DFT results

- tetragonal P42/nmc HfO₂ with Y and Ta substituting 6.25% and 6.25% of the cations, respectively, epitaxial constraint: polar phase (001), biaxial strain -2%, orientation of lowest energy for this phase, 1 SQS, Hf₂₈Y₂Ta₂O₆₄: DFT (PBEsol) (remark: not checked against measurements; the tetragonal cell is distorted, and is tetragonal only on average) mean optical dielectric constant 5.10
- crystalline silicon (Fd-3m) with 2.3×10²⁰ cm⁻³ of antimony impurities occupying 0.463% of the lattice sites, periodic charge-neutral doping, pristine r2SCAN lattice constants, SOC not included: LAK on r2SCAN geometries (remark: not checked against measurements) cell volume times rms matrix element of the dopant potential between conduction states separated by 0.39 Å⁻¹ and lying 0.00 eV from the band edge 17 eV Å³
- hydroxylated α-cristobalite SiO₂(101) (single silanols, 4.9 OH/nm²), band of the Ru-C stretch of CH bonded to two C and Ru (one mode per cell) at the reacting site after the step O-H* + RuCp2 → O-Ru(C5H5)* + CpH, 1.6 nm² per periodic cell: DFT (PBEsol) (remark: not checked against measurements; the product may have lower forms; less sure, as it couples to atoms that were held; rough, from few k-points) infrared band strength per cell, summed over the two in-plane axes 3.4 km/mol
- CH₃CH(CH₂)CH₃ transfer from Al(CH₃CH(CH₂)CH₃)3Cl* to ScCl₂* forming Al(CH₃CH(CH₂)CH₃)2Cl* and Sc(CH₃CH(CH₂)CH₃)Cl₂* on Al/Sc-terminated Al₃Sc(111): r2SCAN+rVV10//rev-vdW-DF2 (remark: the same calculation in rev-vdW-DF2 missed its lab check; the saddle is only one stage's, and another may be higher; DFT didn't follow the whole path) energy barrier measured from the isolated adsorbed reactants 0.33 eV
- an extra Si atom in amorphous Ta50N32O18, relaxed from the largest voids, mean over sites: PBEsol on r2SCAN geometries (remark: the same calculation in r2SCAN missed its lab check; a learned potential made the glass; the glass settled further at some sites; single hops understate the barrier to diffusion) lowest barrier for a single hop 1.20 eV, E_sol at the TS of the minimum-barrier hop (vs. bulk Si) 1.43 eV
- β-Si₃N₄, Ge on the N site (GeN), 3-coordinate N site, mean N–Si bond length 1.74 Å, spin-only moments 0 μB (charge +3) and 1 μB (charge +2), charge +2 in a higher-lying local minimum: HSE06 + one-dimensional multiphonon theory (remark: it has rearranged away from the named sites; one charge is never the lowest (negative U); the repulsion is overstated; such values missed their lab check badly, and real capture can be far faster) direct nonradiative multiphonon hole capture cross section at T = 300 K, initial charge state +2 5.1e-22 cm², direct nonradiative multiphonon hole capture cross section at T = 150 K, initial charge state +2 5.7e-24 cm², direct nonradiative multiphonon hole capture cross section at T = 450 K, initial charge state +2 3.9e-21 cm², direct multiphonon hole capture coefficient at 300 K for the defect in charge state +2 5.9e-15 cm³/s, E_a of the hole-capture cross-section σ_p(T) around 300 K (initial charge state q = +2) 0.14 eV
- ScCl₃ (R3̄): RPBE//rev-vdW-DF2 (remark: not checked against measurements; has imaginary modes) enthalpy of formation -2.1 eV/atom [observed: formation enthalpy = -925.1 kJ/mol, or -2.397 eV/atom (298 K)]
- pristine molybdenum (110) substrate, C atom (in C6H5CoO; bonded to O and Co, and to 3 Mo of the surface) of the adsorbed product of the step CoCp(CO)2 → Co(C5H5)(CO)* + CO*, adsorbate coverage of 0.89 per nm²: r2SCAN+rVV10 (remark: the product may have lower forms) internuclear distance of the carbon-oxygen bond 1.35 Å, internuclear distance of the carbon-cobalt bond 1.90 Å, shortest C–Mo bond length to the surface 2.07 Å, longest adsorbate–surface C–Mo bond 2.28 Å, z − z(top heavy atom of the adsorbate-free surface) 1.3 Å
- gaseous Hf(NH2)(NMe2)2, name: amidobis(dimethylamido)hafnium: binary-encounter-Bethe (BEB) theory on Hartree-Fock orbitals with an ωB97M-V threshold (remark: not checked against measurements; Hartree-Fock's electronic state may differ from DFT's) ionization rate constant K_iz for Maxwellian electrons at T_e = 2 eV 2.2e-15 m³/s, ionization rate constant K_iz for Maxwellian electrons at T_e = 3 eV 9.5e-15 m³/s, ionization rate constant K_iz for Maxwellian electrons at T_e = 5 eV 4.2e-14 m³/s, ionization rate constant K_iz for Maxwellian electrons at T_e = 10 eV 1.8e-13 m³/s
- aqueous reaction with reactants Si(NH₂)(NHSiH₃)₃ and H₂O and products NH₃ and Si(OH)(NHSiH₃)₃, 1 mol dm⁻³ in pure water, undissociated forms, no explicit solvent: ωB97M-V/SMD//B3LYP-D4 (remark: checked against only a few measurements) free-energy change ΔG from reactants to products at 25 °C -50.5 kJ mol⁻¹, Δ_rE (electronic) -41.2 kJ mol⁻¹
- m-ZrO₂, H–H complex (Hᵢ–Hᵢ), charge -1, spin 1/2, about C1 symmetry, nucleus: Zr with 7 O at 2.05 to 2.28 Å, 5.72 Å from the atom with the most spin: PBEsol on HSE06 geometries (remark: this charge is never the stable one) N↑ − N↓ in the atom's Voronoi cell 0.008 electrons
- amorphous-phase In₂O₃, O atom (bonded to 3 In at 2.03 to 2.11 Å), pristine structure from quench run 3: r2SCAN with semicore states (remark: such values missed their lab check; a learned potential made the glass) ¹⁷O quadrupolar coupling constant C_Q 5.54 MHz
- cubic BAs (F4̄3m), Ti on the B site (TiB), q = 0, S = 1/2, Ti displaced from the lattice site, akin to an interstitial–vacancy complex, defect density 1e20 cm⁻³: HSE06 (partly with r2SCAN force constants) + T-matrix and Boltzmann transport (remark: the same calculation in r2SCAN missed its lab check; leaves out scattering by the defect's spin or reorientation; rough, as its electronic state depends on the k-points) phonon thermal conductivity at 300 K with the defect's mass mismatch but unchanged force constants 432 W/(m·K), lattice thermal conductivity at 300 K with defect scattering from force-constant changes only 85.5 W/(m·K)
- non-polar orthorhombic (Pbcn) HfO2 with Sn on 37.5% of the cation sites, stress-free, one quasi-random Hf20Sn12O64 cell: DFT-LDA (remark: not checked against measurements) smallest pseudocubic lattice constant 4.845 Å, intermediate pseudocubic lattice parameter 5.154 Å, longest pseudocubic lattice parameter 5.649 Å
- clean (111) surface of platinum, reaction MoOF4 → MoOF3* + F*, in-plane cell area 1.07 nm²: r2SCAN+rVV10 (remark: its electronic state is in doubt) Bader net atomic charge of the reacting Pt at the saddle point -0.28 e, Bader net atomic charge of the reacting Mo at the saddle point 2.62 e, Bader net atomic charge of the reacting F at the saddle point -0.59 e
- interstitial H in amorphous In-Ga oxide (In:Ga = 1:5), charge -1, as a hydroxyl whose O is bonded to Ga at 2.03 Å, Ga at 2.05 Å, Ga at 2.18 Å, with the next O 1.87 Å from H: r2SCAN meta-GGA (remark: a learned potential made the glass; this method's wavenumbers just missed their lab check) O-H stretching vibration wavenumber without anharmonic correction 3338 1/cm, interatomic distance of the O–H bond 0.987 Å, QTAIM charge of H 0.62 e
- SrI(g) + e⁻ → Sr(g) + I⁻(g): r2SCAN-D4//ωB97X-D3(BJ) (remark: not checked against measurements; the neutral has a lower form) thermodynamic energy threshold E_thr at 0 K 0.23 eV
- monoclinic (P21/c) HfO2 with Si on 6.25% of the cation sites and Ce on 6.25% of the cation sites, stress-free, one quasi-random Hf28Si2Ce2O64 cell: r2SCAN+rVV10 ECN(O) 3.0, average length of bonds to O 2.074 Å
- an O vacancy near the interface of SiO2 on Si(001) (model 2), 1.4 Å into the Si from interface 1, total charge 0, reaction: Si-Si + NH3 → Si-NH2 + H-Si: RPBE + transition-state theory with a kT/h prefactor (remark: one path at one site in one model; the bonds that change differ from those named; may include a change elsewhere in the stack; not checked against measurements) order of magnitude, log10(k/s⁻¹), of the forward rate with zero-point vibrational energy correction at 125 °C 1.1, order of magnitude, log10(k/s⁻¹), of the forward rate with zero-point vibrational energy correction at 400 °C 6.1, base-10 logarithm of the reverse rate constant (s⁻¹) including zero-point energy at 125 °C 4.2, base-10 logarithm of the reverse rate constant (s⁻¹) including zero-point energy at 400 °C 8.0
- gas-phase reaction C6H6 → cyclo[CCCHCHCHCH] + H2: CCSD(T)//PBE0-D3(BJ) (remark: not checked against measurements) heat of reaction, ΔH, at 298 K 377.7 kJ mol⁻¹
- amorphous InZnO_x (In/Zn = 1/3), H atom (neighbours Zn at 1.60 Å (which has 3 O), Zn at 1.73 Å (4 O); nearest O at 2.71 and 2.76 Å) at an O vacancy holding two H (charge +2; as one H on metal and a hydroxyl; the missing O was bonded to 2 In and 2 Zn; nearest metals Zn at 1.8 Å, Zn at 2.3 Å, In at 2.5 Å, In at 2.6 Å and Zn at 2.8 Å): LAK on r2SCAN geometries (remark: such values missed their lab check, which had only other elements; a learned potential made the glass; the sign means little, as η is near 1) electric quadrupole coupling constant C_Q of the ²H nucleus 0.050 MHz, EFG tensor asymmetry 0.89
- reaction FeBr(CO)₂⁺(g) → Fe(CO)₂(g) + Br⁺(g): ωB97M-V//ωB97X-D3(BJ) (remark: not checked against measurements; the double hybrid and the other functionals disagree) dissociation energy (T = 0 K) 7.65 eV
- gaseous Mo(NH2)3⁺, triplet, cation of: triamidomolybdenum: ωB97X-D3(BJ) zero-point energy E_ZP 2.084 eV
- reaction H₂O* + Cl* → HCl* + OH* on the W(110) surface: RPBE//rev-vdW-DF2 energy barrier measured from the isolated adsorbed reactants 1.35 eV
- C⁻ + O channel of DEA to gaseous CO: ωB97M-V//ωB97X-D3(BJ) (remark: not checked against measurements) thermodynamic energy threshold E_thr at 0 K 9.80 eV
- clean iridium (111) surface, reaction TiCl3* → TiCl2* + Cl* (further dissociation; following TiCl4 → TiCl3* + Cl*; the grafted Ti is bonded to three Ir of the surface), in-plane supercell area 1.02 nm²: r2SCAN+rVV10 zero-point energy difference between transition state and initial state -0.01 eV, zero-point vibrational contribution to the energy of reaction -0.01 eV
- dissociation of adsorbed AlI₂ into AlI* and I* on Al-terminated Al₃Ta(110): RPBE//rev-vdW-DF2 (remark: the top lies below the separated reactants or products) forward barrier E_a,fwd, referenced to the adsorbed reactant 0.35 eV
- Nb on S's site in free-standing monolayer 2H-WS2: rev-vdW-DF2 stable defect charge q (E_F = midgap) 0.00 e
- Ta(NMe2)5 adsorbed on bare amorphous InGaZnO4, intact molecule, surface coverage 0.86 nm^-2: r2SCAN+rVV10 (remark: partly dissociated, with a bond stretched by over 18%; one small patch, and a learned potential made the glass; at best metastable, as a reacted form is lower in r2SCAN+rVV10; a bond of the surface opens) Bader charge on the adsorbate (net, positive for electron loss) 0.19 e, adsorption-induced vacuum level shift -1.30 eV
- gaseous ZrCp(OH), name: (cyclopentadienyl)(hydroxo)zirconium: binary-encounter-Bethe (BEB) theory on Hartree-Fock orbitals with an ωB97M-V threshold (remark: not checked against measurements; Hartree-Fock's electronic state may differ from DFT's) total electron impact ionisation cross-section at 8 eV 0.832 Å², total electron impact ionisation cross-section at 10 eV 1.87 Å², total electron impact ionisation cross-section at 12 eV 3.17 Å², total electron impact ionisation cross-section at 15 eV 5.06 Å², total electron impact ionisation cross-section at 20 eV 8.56 Å², total electron impact ionisation cross-section at 30 eV 13.4 Å²
- formation of [ZrF₂(H₂O)₆]²⁺ from [ZrF(OH)(H₂O)₆]²⁺ and HF in aqueous solution with release of H₂O: r2SCAN-D4/SMD//B3LYP-D4 with no outer waters (remark: not checked against measurements, and ωB97M-V/SMD's mean absolute error on binding constants is 8.1 log units) log K_eq at 25 °C 9.8
- aqueous-phase HF attack that cleaves the Y–O bond of the Y-silicate model cluster Y(OH)₂(H₂O)-OSi(OH)₃, 3 additional explicit water molecules, 1 M etchant, pathway in which the metal first binds the incoming group: B3LYP-D4/C-PCM (remark: this method missed its lab check; the metal has fewer neighbors than in many solids, so may react far more easily than its film; the metal may hold too few waters; ωB97M-V's barriers on metals are below measured ones; forms with a further bridge, which can be much lower, were left out) free energy difference at 25 °C between the two points that fix the ωB97M-V barrier (upper minus lower) 41.4 kJ mol⁻¹